DFT results

Within PBEsol, Ti4Al3 (P6/mmm) is found to have a DOS within ~0.2 eV of E_F of 0.592 states/eV per atom.
Within r²SCAN, SnCuS2 (Pmna) is found to have a V/N of 20.1 Å³ per atom.
Within PET-OMat-S (machine-learned potential), InAl4Sb4As (R3m) is found to have an elastic stiffness coefficient c44 of 22.81 GPa, a Poisson's ratio ν_H in the Hill approximation of 0.275, an empirically estimated Vickers hardness of 3.838 GPa, a longitudinal wave velocity of the polycrystalline aggregate of 4.343 km s⁻¹, a transverse sound velocity v_t of the polycrystalline aggregate of 2.419 km s⁻¹ and a Debye temperature Θ_D from the average sound velocity of 258.1 K.
Within PET-MAD-S 1.6+D3(BJ) (machine-learned potential), GaBP2 (R3m) (uniaxial [1-100] strain of +1.5%) is found to have a strain energy E_s of 2.029 meV per atom and an applied uniaxial stress (σ > 0 for tension) of 2.789 GPa.
Within r²SCAN, tin monocarbide (P4_2/mnm) (uniaxial [001] strain of -0.5%) is found to have a V/N of 16.8 Å³ per atom.
Within PET-OMat-S (machine-learned potential), NiAs-type aluminum monophosphide (external pressure of 2 GPa) (remark: without LO-TO splitting) is found to have a maximum zone-center phonon frequency (no LO-TO splitting) of 407 cm^-1.
CaYCuAl (F-43m) was studied in PBEsol, where its K_0 equals 57 GPa.
In the lab, CdSe (F-43m) shows a band gap of 1.7 eV (zincblende, 300 K). zinc-blende CdSe (F-43m) was studied in WC+SOC, where its calculated E_g (direct) equals 0.262 eV.
Pb2SnSe3 (P-3m1) was studied in LDA, where its V/N equals 26.8 Å³ per atom.
Within PBEsol, Mg2GeSiAs4 (I-4) (remark: doubtful) is found to have an electron effective mass m* of 0.11 m0.
Within v2-sregTM, TaVTi4Ga2 (I4/mmm) ((001)-plane biaxial strain: +1%) is found to have a net spin moment of 0.25 μB/atom.
Within r²SCAN, NbPd2 (C2/m) is found to have a DOS within ~0.4 eV of E_F of 0.604 states/eV per atom.
LuBiO3 (R-3) (external pressure of 4 GPa) was studied in r²SCAN, where its relative volume change equals -4.095 %.
Within PBEsol, Ta7Mo (Cmmm) ((010)-plane biaxial strain: -1.6%) is found to have a lowest Γ-point phonon frequency excluding acoustic modes (imaginary reported as negative) of 99.06 cm^-1.
Within PBEsol+DMFT, SrMn2As2 (P-3m1) (on the lattice of SrMn2P2) is found to have a calculated bandgap energy of 0.00 eV.
Within r²SCAN, GaAl2PAs2 (Imm2) is found to have a V/N of 22.0 Å³ per atom.
MnAlSi (I4/mmm) was studied in r²SCAN, where its DOS within ~0.2 eV of E_F equals 0.606 states/eV per atom.
LaLuZrGa2 (I-4m2) (external pressure of 4 GPa) was studied in r2SCAN+SOC, where its V/N equals 23.6 Å³ per atom.
Within optB88-vdW, CdTi5 (P-6m2) (external pressure of 10 GPa) is found to have a V/N of 16.3 Å³ per atom.
Rb3NbO4 (Imm2) was studied in r²SCAN, where its electron effective mass m* equals 0.59 m0.
CsNaPH (P3m1) was studied in RPA@r2SCAN, where its enthalpy of formation equals -0.44 eV per atom.
Within optPBE-vdW, Ge2Nb2O7 (C2/m) is found to have a calculated bandgap energy of 2.11 eV.
Ca2TiSnO6 (Fm-3m) was studied in PBEsol, where its highest phonon frequency at q = 0 for the cell used in the calculation equals 871.2 cm^-1.
Sr3W2O9 (R-3m) was studied in PBEsol, where its V/N equals 12.7 Å³ per atom.